Calculated properties

Compound & Symmetry & Case & Functional & Result \\
\hline
In$_{4}$Ga$_{3}$P$_{2}$As$_{5}$ & R3m & neutral arsenic on the phosphorus site (AsP) (site 1 of 2), 42-atom cell, chemical potentials of the pure elements & r2SCAN & defect formation energy -0.13 eV \\
Ruddlesden–Popper NaPrTiO$_{4}$(100) surface & - & 9.3 Å thick film & PBEsol & surface energy 0.85 J/m² \\
Rh4NiIn5 & P4/mmm & (110) surface, 8.8 Å film & r²SCAN+rVV10 & work function 4.64 eV \\
Mg$_{2}$ZrO$_{4}$ & C2/m & - & PBEsol & mean electron mass 0.73 electron masses \\
Y$_{2}$Co$_{3}$AlGe$_{4}$ & P$\bar{4}$m2 & aluminum-site indium (InAl), substituted fraction x = 1/4 & PBEsol & density of states within about 0.4 eV of the Fermi level 0.671 states/eV per atom; spin polarisation near the Fermi level -6.59 %; largest spin moment on one atom 0.260 μB \\
Ag$_{5}$Se & P$\bar{6}$2m & - & HISS & density of states within about 0.2 eV of the Fermi level 0.159 states/eV per atom \\
thorium(IV) sulfide(110) surface & Fm$\bar{3}$m & 11.7 Å thick film & HSE12s & ionization potential 5.22 eV \\
Ir$_{3}$Co$_{4}$Pt(110) surface & P4mm & 5.6 Å thick film & PBEsol & net moment 0.83 μB per atom \\
Al8SiCN4S2 & Amm2 & - & PBEsol & density of states within about 0.4 eV of the Fermi level 0.131 states/eV per atom; energy of mixing from Al4CN2S and Al4SiN2S in the I-42m structure 27.88 meV/atom \\
YSc$_{4}$AlN$_{6}$ & Cm & - & optB86b-vdW & calculated widest gap near the Fermi level 0.251 eV; calculated gap between filled and empty levels 0.251 eV \\
Mo4NiCuAl10 & Pmmm & neutral Al vacancy (next to 8 Al and 4 Mo), 32-atom cell & HSE06 & density of states within about 0.4 eV of the Fermi level 0.351 states/eV per atom; spin polarisation near the Fermi level -29.29 %; net spin moment of the cell 3.508 μB; largest spin moment on one atom 1.106 μB \\
Ba$_{2}$ScP$_{2}$ & C2/c & neutral nitrogen interstitial (N$_{i}$), 30-site supercell & HSE06 & density of states within about 0.4 eV of the Fermi level 0.480 states/eV per atom \\